First-principles data

Calculations on an I_Te center in hexagonal Pt2Te in P63/mmc, hexagonal (1 in 8) with r2SCAN meta-GGA yield a density of states within about 0.4 eV of the Fermi level of 0.447 states/eV per atom. With DFT (PBEsol), we obtain for a neutral Ir vacancy in IrNi3Si4 in R3 (32-atom cell) a density of states within about 0.4 eV of the Fermi level of 0.368 states/eV per atom. With AM05, we obtain for Ag substituting for Ca in CaNbO3 in R3c (1 in 6) a density of states within about 0.4 eV of the Fermi level of 0.295 states/eV per atom. Calculations on tetragonal Hf4ZrBN4 in I4/m, tetragonal with r2SCAN meta-GGA yield a density of states within about 0.4 eV of the Fermi level of 0.234 states/eV per atom and an energy of mixing from Hf5BN4 and Zr5BN4 in the I4/m structure of 1.251 meV/atom. With BEEF-vdW, we obtain for a neutral Va_Cu center (site 2 of 2) in orthorhombic SrCu in Pnma, orthorhombic (32-atom cell) a density of states within about 0.4 eV of the Fermi level of 0.583 states/eV per atom. With r2SCAN+SOC, we obtain for In substituting for Hg in Cu2HgGeSe2Te2 in C2 (1 in 4) a density of states within about 0.4 eV of the Fermi level of 0.180 states/eV per atom. With DFT-LDA, we obtain for tetragonal Fe6CoNi3 in P4mm, tetragonal a density of states within about 0.4 eV of the Fermi level of 1.256 states/eV per atom, a spin polarisation near the Fermi level of -11.22 % and a largest spin moment on one atom of 2.482 μB. With vdW-DF-cx, we obtain for tetragonal Zr3Si2 in P4/mbm, tetragonal a density of states within about 0.4 eV of the Fermi level of 0.722 states/eV per atom.